crystal & symmetry & system & method & remark & result \\
\hline
interstitial O near the interface of amorphous Al2O3 on β-Ga2O3(-201) & - & 3.1 Å into the amorphous Al2O3 from interface 1, bonded to 2 Al + 1 O at charge +2, bonded to 3 Al at charge -2 & hybrid DFT (HSE06) & one site in one model; this method missed its lab check; includes rebonding & offset ΔQ of the potential energy minima in the configuration coordinate diagram, 0/-2 13.3 amu^½ Å \\
3C-SiC & F$\bar{4}$3m & (B$_{Si}$–H$_{i}$) defect complex, 3C polytype, charge 0, C3v symmetry, atom: the defect's B, with 1 H and 3 C as neighbours & DFT (r2SCAN) & - & single-atom spring constant k$_{max}$ along the stiffest direction with all other atoms clamped 20.9 eV/Å²; intermediate principal value of the onsite force-constant tensor Φ$_{ii}$ (all other atoms clamped) 20.8 eV/Å²; smallest eigenvalue of the on-site force-constant matrix with all other atoms held fixed 15.4 eV/Å² \\
wurtzite-type AlN doped with titanium on 2.08% of the cation sites and carbon on 2.08% of the anion sites & - & cell relaxed to zero stress, single Al$_{47}$TiCN$_{47}$ SQS, lowest-energy polarization inversion path found with no imposed uniformity, 48 f.u. & DFT (PBEsol) & not checked against measurements & ferroelectric switching energy barrier 89.5 meV per formula unit \\
wurtzite AlN & P63mc & Ir on Al's site, charge +1, spin 1/2, about C1 symmetry & hybrid DFT (HSE06) & - & total spin population on the Al atoms 0.07 electrons; total spin population on the Ir atoms 0.57 electrons; total spin population on the N atoms 0.36 electrons \\
monoclinic HfO$_2$ & - & (Sc$_{Hf}$–H$_{i}$) defect complex, charge -1, spin 1/2, about C1 symmetry, nucleus: O with 1 H at 0.99 Å, 1 Sc at 2.12 Å and 2 Hf at 2.19 to 2.21 Å, 2.19 Å from the atom with the most spin & r2SCAN on HSE06 geometries & this charge is never the stable one; in a test radical the isotropic part was over 25% off the all-electron value & isotropic hyperfine parameter a for ¹⁷O -40.6 MHz; axial component of the ¹⁷O hyperfine tensor, (A∥ − A$_{iso}$)/2 -9.15 MHz \\
a-InGaZnO (In:Ga:Zn = 2:1:1) & - & O atom (bonded to 1 Ga and 3 Zn; 2.64 Å from the defect) at an O vacancy with one H 2.1 Å away (charge -1; as H on metal; the missing O was bonded to 2 Ga and 1 Zn; the metals nearest to the vacant site are Ga at 1.6 Å, Zn at 1.9 Å, Ga at 1.9 Å, Ga at 2.7 Å and Zn at 3.4 Å) & LAK on r2SCAN geometries & such values missed their lab check; a learned potential made the glass; it may ionize in a larger cell; metals trap two of the electrons, and in HSE06 such forms are almost never as stable as charge +1 & nuclear quadrupole coupling constant C_Q of ¹⁷O -2.40 MHz \\
Fe_5 cluster on clean Si-Co-Si-trilayer-terminated CoSi$_2$(111) & - & adsorbed without reacting with the surface & RPBE & the same calculation in r2SCAN+rVV10 missed its lab check; the flat form isn't level & flat-lying to heaped or upright conversion energy 1.68 eV \\
non-crystalline Ga$_2$O$_3$ & - & O atom (bonded to 3 Ga; 3.98 Å from the defect) at an O vacancy (charge +2; the missing O was bonded to 3 Ga; nearest metals Ga at 2.3 Å, Ga at 2.3 Å, Ga at 2.5 Å, Ga at 3.1 Å and Ga at 3.1 Å) & DFT (r2SCAN) & not checked against measurements; a learned potential made the glass; without the cell's charged background, about 0.2 eV higher per unit of positive charge; with the core hole its sign may differ & initial-state O 1s binding energy relative to the average for oxygen in the defect-free film 0.14 eV; O 1s binding energy shift in the initial-state approximation, relative to the same atom without the defect 0.25 eV \\
gaseous Ni(OH)(dmap) & - & name: (1-dimethylamino-2-propoxo)(hydroxo)nickel & G0W0@ωB97X-D3(BJ)//ωB97X-D3(BJ) & not checked against measurements & electron binding energy of occupied level 31, numbered downward from the highest with degenerate levels taken together 14.9 eV; electron binding energy of occupied level 32, numbered downward from the highest with degenerate levels taken together 15.2 eV; electron binding energy of occupied level 33, numbered downward from the highest with degenerate levels taken together 15.7 eV; electron binding energy of occupied level 34, numbered downward from the highest with degenerate levels taken together 15.8 eV; electron binding energy of occupied level 35, numbered downward from the highest with degenerate levels taken together 16.3 eV; electron binding energy of occupied level 36, numbered downward from the highest with degenerate levels taken together 16.4 eV \\
V_Si near the 4H-SiC/SiO$_2$ interface, SiO$_2$ on both polar faces & - & depth 0.7 Å in the 4H-SiC, SiO$_2$ on Si-face (0001), interface 1 & HISS & one site in one model; shallow levels aren't counted; the defect moves or rebonds away from this site; includes a wider rearrangement of the stack; its rebonding leaves an atom further out short of a bond; a broken-symmetry spin state & equilibrium defect charge at E$_F$ − E$_V$ = 0, referenced to the 4H-SiC valence band 2 e; equilibrium defect charge with E$_F$ aligned to the bottom of the conduction band of 4H-SiC -3 e \\
reaction Ti(N(CH3)2)3Cp(g) + 8 Al(CH3)2Cl(g) + 9/2 H2(g) → Al3Ti(s) + AlCp(g) + 4 Al(CH3)Cl2(g) + 3 HCN(g) + 15 CH4(g) & - & - & ωB97M(2) with measured sublimation enthalpies and rev-vdW-DF2's formation energy of the solid & the same calculation in ωB97M-V missed its lab check & 298 K reaction enthalpy -2.54 eV \\
amorphous ternary oxide containing gallium and zinc in a mole ratio of 1 to 2 & - & Zn atom (neighbours O at 1.90, 1.95, 2.01 and 2.11 Å; nearest metal Zn at 3.18 Å; 3.47 Å from the defect) at interstitial H (charge +1; as a hydroxyl; nearest metals Ga at 2.5 Å, Zn at 2.5 Å, Zn at 2.8 Å, Ga at 3.0 Å and Zn at 3.3 Å) & DFT (r2SCAN) & not checked against measurements; a learned potential made the glass; includes a lasting rearrangement of the glass; without the cell's charged background, about 0.2 eV higher per unit of positive charge; with the core hole its sign may differ & initial-state Zn 1s binding energy relative to the average for zinc in the defect-free film -0.16 eV; Zn 1s binding energy shift in the initial-state approximation, relative to the same atom without the defect 0.30 eV \\
amorphous ternary oxide containing indium and zinc in a mole ratio of 2 to 1 & - & Zn atom (bonded to 5 O at 1.96 to 2.32 Å), quenched, defect-free, sample ID 5 & r2SCAN with semicore states & such values missed their lab check; a learned potential made the glass & ⁶⁷Zn quadrupolar coupling constant C_Q 25.0 MHz \\
substitutional Ni on Cu sites at the θ-CuAl$_2$ (112)[1$\bar{1}$0] symmetric tilt boundary & - & 1.21 solutes per nm² of boundary & PBEsol + Landauer transport & the same calculation in r2SCAN missed its lab check on pure metals' clean boundaries; may include another fault beside the boundary; a lower structure may exist; may not be converged & excess specific resistance relative to the clean boundary 0.014 fΩ m²; RA 0.530 fΩ m²; mean reflection coefficient for electrons 35.3 %; Landauer conductance divided by cross-sectional area 0.6654 ×10¹⁵ S/m² \\
perovskite BaTiO3 with 1 Sc for Ti and 1 interstitial H in 8 formula units & - & lowest arrangement found, stress-free, space group P1, pseudocubic axes a ≤ b ≤ c & DFT (LDA) & not checked against measurements; the cell is polar, so this may be a frozen ferroelectric's response; includes local shifts around the defects & polarization estimated from nominal ionic charges 14.1 μC/cm² \\
glassy Si$_4$O$_5$N$_2$ & - & reaction Si-O + HBr → Si-Br + H-O of one molecule with one Si-O bond, single site chosen for a low-energy TS and product: bond length 1.64 Å, Si under attack bound to 3 O and 1 N, departing O bound to 2 Si with a bond angle of 94° & rev-vdW-DF2 on r2SCAN+rVV10 geometries & the same calculation in r2SCAN+rVV10 missed its lab check on reaction energies; a learned potential made the glass & energy of reaction from the separated gas molecule and glass, negative when energetically favored -0.43 eV \\
amorphous In-Zn oxide (In:Zn = 1:2) & - & In atom (bonded to 5 O; to 6 O without the defect; 2.75 Å from the defect) at an O vacancy holding two H (charge 0; as two H on metals; the missing O was bonded to 2 In and 2 Zn; nearest metals In at 2.1 Å, Zn at 2.2 Å, Zn at 2.4 Å, In at 2.8 Å and Zn at 3.0 Å) & DFT (r2SCAN) & not checked against measurements; a learned potential made the glass; includes a lasting rearrangement of the glass; with the core hole its sign may differ & initial-state In 1s binding energy relative to the average for indium in the defect-free film 0.13 eV; In 1s binding energy shift in the initial-state approximation, relative to the same atom without the defect 0.45 eV \\
alpha-Al2O3 & R-3c & Zn on Al's site next to interstitial H, net spin 1 μB at charge -1 and 0 μB at charge -2 & HISS + one-dimensional multiphonon theory with HSE06 coupling & one charge is never the lowest (negative U); the pair isn't bound at some charges; such values missed their lab check badly, and real capture can be far faster & direct multiphonon electron capture cross-section at 300 K, charge state -1 9.8e-18 cm² \\
the reaction SiHCH3* → SiCH3* + H* on Si/Ti-terminated Ti5Si3(0001) & - & - & r2SCAN+rVV10//rev-vdW-DF2 & not checked against measurements; run without spin, with rev-vdW-DF2's change with spin added; the program warned about an electronic state & reaction energy relative to isolated adsorbed species, without coadsorbate interactions -0.88 eV \\
CuAu-I ordered InGaAs2 & P-4m2 & S on As's site next to a vacancy of In, In and Ga in alternate (001) planes (the real alloy is mostly random), charge -2, Cs symmetry, local vibrational mode: the only one & PBEsol at r2SCAN's lattice & may lie within the host's longitudinal optical band & harmonic vibrational frequency (64-site supercell, single k-point) 274 cm^-1 \\
otherwise H-covered Al0.5Ga0.5N(0001) & - & reaction NH3(g) + CH3* → NH2* + CH4(g) (exchange with a surface group; the molecule's H atom bonds to the surface group's C atom, and the rest of the molecule stays on the surface) at a surface Ga atom, H on three top atoms in four, a neighbouring Ga bears H, 1.02 nm² cell & r2SCAN+rVV10 & one random arrangement of the alloy & zero-point energy correction to the activation barrier from the adsorbed state -0.17 eV; ZPE(TS) − ZPE(separated reactants) -0.03 eV; ZPE correction to the pre-reaction adsorption energy 0.14 eV; ΔE$_{ZPE}$ of reaction, separated products minus separated reactants 0.05 eV \\
adsorbate-free Mo (110) facet & - & N atom (bonded to 2 C and Al, and to Mo of the surface; one of 3 alike) of intact adsorbed Al(NMe2)3, surface coverage 0.89 nm⁻² & PBEsol ΔSCF on r2SCAN+rVV10 geometries & its lab check passed, but had no case like this & N 1s core-level binding energy (CLBE, Fermi-level reference, aligned to one measured peak) 398.95 eV \\
α-quartz SiO$_2$(0001) with a geminal silanol density of 9.7 nm⁻² & - & Ga atom (bonded to 3 Cl, and to O of the surface) of intact adsorbed GaCl3, surface coverage 0.70 nm⁻² & r2SCAN ΔSCF on r2SCAN+rVV10 geometries & its lab check passed, but had no case like this; its calibration, in a metal, may not carry over & Ga 2p3/2 core-level binding energy (CLBE, from the surface's pre-adsorption vacuum level, aligned to one measured peak) 1124.42 eV \\
gaseous GaF3(py) & - & name: trifluoro(pyridine)gallium & G0W0@ωB97X-D3(BJ)//ωB97X-D3(BJ) & not checked against measurements & electron binding energy of occupied level 14, numbered downward from the highest with degenerate levels taken together 17.8 eV; electron binding energy of occupied level 15, numbered downward from the highest with degenerate levels taken together 19.4 eV; electron binding energy of occupied level 16, numbered downward from the highest with degenerate levels taken together 22.1 eV; electron binding energy of occupied level 17, numbered downward from the highest with degenerate levels taken together 25.9 eV; electron binding energy of occupied level 18, numbered downward from the highest with degenerate levels taken together 26.7 eV; electron binding energy of occupied level 19, numbered downward from the highest with degenerate levels taken together 26.8 eV \\